CuInSe₂(103)/AgAlSe₂(103) interface, coincidence cell 2 by r2SCAN+rVV10 -> ideal work of separation 1.41 J m-2, shortest interfacial contact distance 2.41 Å, interface dipole potential step -0.59 eV
Cu₂ZnGeS₄(001)/cubic ZnS(100) interface by r2SCAN+rVV10 -> work of separation W_sep 1.39 J m-2, shortest interfacial contact distance 2.26 Å, interface dipole barrier -0.69 eV
SrS(100)/TaBO₄(110) interface by r2SCAN+rVV10 -> work of separation W_sep 0.43 J m-2, shortest interfacial contact distance 2.67 Å, interface dipole barrier -0.32 eV
I4/mmm MoSi2(110) on Fm-3m HfB12(111) by r2SCAN+rVV10 -> work of separation W_sep 3.97 J m-2, shortest interfacial contact distance 2.16 Å, work function of the film minus that of the substrate -1.17 eV